Li2MnN2 [P-3m1], C substituting for N, 12.5% C | DFT (r2SCAN) | net spin moment of the cell 11 μB | largest spin moment on one atom 2.679 μB